double perovskite strontium magnesium molybdenum oxide (space group I4/m), Mg_Sr center, in the growth that favours it most; r2SCAN with HSE06 band edges; formation energy with Fermi level in mid gap 2.18 eV